Simulation summary

DyRhGa5 (space group P4/mmm) by DFT (r2SCAN) (remark: 4f moments left out) -> net moment 0.00 μB per atom
CaYIr4 (space group F-43m) by DFT-LDA -> repulsion by spin fluctuations μₛ 0.23
ZnHf4Se8 (space group P3m1) by Meep, on r2SCAN -> contrast of the mask's dense lines 97.7 %, mask's difference in best focus between two pitches 5.6 nm
YBiO4 (space group P2/c) by derived from AMSET without the carriers' screening of phonons (r2SCAN's bands fitted to HSE06's, with spin-orbit coupling), and from the phonons' Boltzmann equation (r2SCAN) -> peak figure of merit with holes at 600 K for the lattice scaled from 300 K 0.050